compound & space group & system & functional & surface energy σ [J m-2] \\
\hline
Mo$_{2}$GaC MAX phase(10-10) slab & P6$_{3}$/mmc, hexagonal & 13.1 Å thick layer & PET-MAD-S 1.6 (machine-learned potential) & 2.54 \\